Simulation summary

Task: estimate the r2SCAN result for Cs₃SO₄H (P-43m) (uniaxial strain ε = -1% along [111]).
Answer: cell volume per atom 23.6 Å³/atom

Q: What does vdW-DF-C09 give for RbKSc₂As₂O (I4mm) (remark: doubtful: it includes the strain energy of another functional's geometry)?
A: The ΔH_f is -1.69 eV atom⁻¹.

Task: estimate the LDA+U result for CrPd₂O₆ (C2/m) (ferromagnetic order).
Answer: computed VBM–CBM gap 0.00 eV

Task: estimate the r2SCAN result for Ta₆FeAl₂ (P-62m).
Answer: calculated density 13.24 g/cm³, mean nearest-neighbour (NN) spacing 2.620 Å, lattice constant a 7.328 Å, lattice parameter c 3.223 Å and Ta-site bond distance averaged over the first neighbor shell 2.900 Å